compound, symmetry, system, lab value, functional, result
Cr₃GaO, Pm3̄m, -, -, r²SCAN, atomic volume 11 A^3/atom
WP, P6̄m2, -, -, r²SCAN, "near-Fermi-level density of states (DOS, window half-width ≈ 0.2 eV) 0.367 states/eV per atom; ⟨vF⟩ 6.938 10⁵ m/s"
1T-SnSSe, -, -, -, rev-vdW-DF2, Hill shear modulus 19.77 GPa; E_Hill 49.50 GPa; second-order elastic constant C11 108.1 GPa; second-order elastic constant C12 30.06 GPa; second-order elastic constant C13 15.03 GPa
Ru₂Co₂Cu₃Al₇, P4mm, at 12 GPa, -, GGA-PBE, magnetic moment 0.0 μB/atom
calcite-type FeCO₃, -, "+1.6% biaxial strain in the (0001) plane, other dimensions held", "unstrained FeCO3 (calcite type, R-3c): ordered moment = 5 μB (for Fe, neutron diffraction)", LAK, "near-Fermi-level density of states (DOS, window half-width ≈ 0.2 eV) 0.814 states/eV per atom; degree of spin polarisation around EF -100 %; maximum site-projected spin moment 3.698 μ_B"
AgCuAl₂, P4mm, -, -, r²SCAN, "near-Fermi-level density of states (DOS, window half-width ≈ 0.2 eV) 0.345 states/eV per atom"
AuBi, P4/mmm, -, -, PBE+D3(BJ), volumetric mass density 14.56 g/cm^3; mean nearest-neighbor separation 3.110 Å; lattice parameter along the a axis 3.611 Å; length of lattice vector c 3.550 Å; mean bond length between the Au site and its 8 nearest neighbours 3.110 Å
SiGe, P3m1, -, -, GGA-PBEsol, E_f 0.0 eV/atom